First-principles data

SiHCl3* → SiHCl2* + Cl* on Si-terminated C54-TiSi2(111) with preadsorbed N(CH3)2 at 3.7 nm⁻², 1.36 nm² cell | harmonic transition-state theory on RPBE//rev-vdW-DF2 (remark: the barrier may be too high, as the path starts above the reactants' lowest state; the surface itself rearranges; only an estimate, as no saddle converged) | log10 of the reactive sticking coefficient at 300 °C, neglecting site blocking by the layer -28.3
silicon-I, Au on a lattice site neighboring an interstitial vanadium atom, net spin 2 μB at charge 0 and 3 μB at charge -1 | DD-r2SCAN + one-dimensional multiphonon theory with HSE06 coupling (remark: from an extrapolated curve; other routes probably dominate; such values missed their lab check badly, and real capture can be far faster) | direct NMP electron capture cross section, 300 K, charge state 0 6.3e-19 cm²
wurtzite AlN (space group P63mc), Si on Al's site next to a vacancy of Al, charge +1, spin 3/2, about C1 symmetry, nucleus: Al with 4 N at 1.87 to 1.89 Å, 4.64 Å from the atom with the most spin | r2SCAN on HSE06 geometries (remark: the ground state is unsure; the isotropic part lacks core polarization) | ²⁷Al Fermi contact coupling A_iso -9.38 MHz | b(²⁷Al) = (A∥ − A_iso)/2 0.23 MHz
4H-SiC(000-1), with one H on each top C atom, etch step (*Si)2CH2 + H(g) → (*Si)CH3 + *Si• (H• breaking the C-Si back bond, from the C side; once the site has reacted with 1 H2), 0.98 nm² cell | transition-state theory on HSE06-D3(BJ)//r2SCAN+rVV10 (remark: this method missed its lab check on barriers; a lower path may exist; for an etchant aimed at that atom, though a free one may go elsewhere; on the hexagonally stacked one of this polytype's two terraces; semilocal DFT tends to lower or remove radicals' barriers) | log10 reaction rate (s⁻¹ per free site, from gas, 1 Torr, 25 °C) -2.1 | log10 reaction rate (s⁻¹ per free site, from gas, 1 Torr, 250 °C) 1.0 | log10 reaction rate (s⁻¹ per free site, from gas, 1 Torr, 600 °C) 2.7
a-Si3N4 with 4.3 NH2/nm² and 4.3 NH/nm², etch step (*N)3Si(NH2) + HF(g) → (*N)3SiF + NH3(g) (HF replacing NH2, with a neighbouring group of the surface as the proton's relay), at the Si that starts bonded to N at 1.73, N at 1.73, N at 1.79 and N at 1.79 Å, whose 1.73 Å bond breaks, 1.16 nm² cell | r2SCAN+rVV10 (remark: one patch of a glass that a learned potential made; one site of one small amorphous model; the surface is metastable, as it has a lower form) | ZPE correction to Ea (adsorbed state → TS) 0.08 eV | zero-point energy correction to the TS energy with respect to the isolated reactants 0.14 eV | zero-point energy correction to the adsorption energy prior to reaction 0.07 eV
P21/c monoclinic phase of ZrO2 with Ga dopants on 3.12% of cation sites and V co-dopants on 3.12%, stress-free, one quasi-random Zr30GaVO64 cell | r2SCAN+rVV10 (remark: not checked against measurements) | relative energy with respect to the ferroelectric Pca2_1 phase -30.0 meV per formula unit
cubic platinum dialuminide (space group Fm-3m), interstitial S atom, most stable site, S takes a site of Pt and pushes that atom out, S next to 8 Al, host Pt displaced off the lattice sites, S taken from S2 gas | r²SCAN (remark: not checked against measurements; the lowest interstitial has a host atom off its site, which may take a high barrier to reach; in the undisturbed crystal it would dissolve less, bind to vacancies much more strongly and perhaps move faster) | solution energy without ZPE correction -0.78 eV | heat of solution with zero-point correction -0.77 eV
the reaction HCOOH* → CHOH* + O* on Ru(10-15) precovered with 1.2 chd per nm², 1.69 nm² cell, chd: 1,3-cyclohexadiene | optB88-vdW//rev-vdW-DF2 (remark: the same calculation in rev-vdW-DF2 missed its lab check on clean surfaces' barriers; the clean surface was searched harder than the layer; the clean surface's cell may differ in width) | ETS(covered) − ETS(clean), both relative to the gas phase 0.06 eV